Computed values

[r²SCAN] Ta3B8 (space group Fmmm, No. 69): density = 9.93 g/cm3, cohesive energy (E_coh) = 7.29 eV/atom, density of states at the Fermi level = 0.171 per eV per atom
[r²SCAN] Tl2O3 (space group P21, No. 4): density = 10.46 g/cm3, signed distance to the hull of all other phases (positive above) = 66 meV atom⁻¹, cohesive energy (E_coh) = 3.26 eV/atom; vs experiment: Tl2O3 (Ia-3): density 10.19 g/cm³, cohesive energy 3.12 eV per atom (heats of formation)
[r²SCAN] RbP3O8 (space group P1, No. 1): density = 2.29 g/cm3, cohesive energy (E_coh) = 5.04 eV/atom
[r²SCAN] Cs2WO4 (space group Fd-3m, No. 227): density = 5.38 g/cm3, signed distance to the hull of all other phases (positive above) = 81 meV atom⁻¹, cohesive energy (E_coh) = 5.25 eV/atom
[r²SCAN] Mg2AsN3 (space group Cmc21): density = 3.83 g/cm3, signed distance to the hull of all other phases (positive above) = -139 meV atom⁻¹, cohesive energy (E_coh) = 4.10 eV/atom
[r²SCAN] L10 PtZn (space group P4/mmm): density = 15.29 g/cm3, cohesive energy (E_coh) = 4.21 eV/atom, density of states at the Fermi level = 0.21 per eV per atom
[r²SCAN] PbSeO4 (space group I41/a): density = 6.75 g/cm3, signed distance to the hull of all other phases (positive above) = 11 meV atom⁻¹, cohesive energy (E_coh) = 3.82 eV/atom; vs experiment: PbSeO4 (P21/c): density 6.37 g/cm³ (293 K)
[r²SCAN] LiMnO2 (space group P1, No. 1): density = 4.36 g/cm3, signed distance to the hull of all other phases (positive above) = 33 meV atom⁻¹, cohesive energy (E_coh) = 4.78 eV/atom; vs experiment: LiMnO2 (orthorhombic, Pmmn): density 4.2 g/cm³
[r²SCAN] Mg4ReN5 (space group I-4): density = 4.50 g/cm3, signed distance to the hull of all other phases (positive above) = -37 meV atom⁻¹, cohesive energy (E_coh) = 4.64 eV/atom
[r²SCAN+rVV10] grumiplucite (Bi2HgS4) (space group C2/m): density = 6.99 g/cm3, signed distance to the hull of all other phases (positive above) = -11 meV atom⁻¹, cohesive energy (E_coh) = 3.00 eV/atom; vs experiment: density 7 g/cm³ (grumiplucite, calculated from X-ray cell)
[r²SCAN] La2MgAs2 (space group P4/mbm, No. 127): density = 5.74 g/cm3, signed distance to the hull of all other phases (positive above) = 139 meV atom⁻¹, cohesive energy (E_coh) = 4.39 eV/atom, density of states at the Fermi level = 0.13 per eV per atom
[r²SCAN+rVV10] CaAs (space group P-62m): density = 3.67 g/cm3, signed distance to the hull of all other phases (positive above) = -35 meV atom⁻¹, cohesive energy (E_coh) = 3.93 eV/atom
[r²SCAN] Li11Co2N7 (space group P1): density = 2.62 g/cm3, signed distance to the hull of all other phases (positive above) = 49 meV atom⁻¹, cohesive energy (E_coh) = 3.38 eV/atom
[r²SCAN+U] V2O3F4 (space group Cc, No. 9): density = 2.76 g/cm3, signed distance to the hull of all other phases (positive above) = 41 meV atom⁻¹
[r²SCAN+rVV10] Mg8O7(OH)2 (space group Cm): density = 3.37 g/cm3, cohesive energy (E_coh) = 5.02 eV/atom
[r²SCAN] Ca2Ga2O5 (space group Ima2, No. 46): density = 4.58 g/cm3, signed distance to the hull of all other phases (positive above) = 9 meV atom⁻¹, cohesive energy (E_coh) = 5.30 eV/atom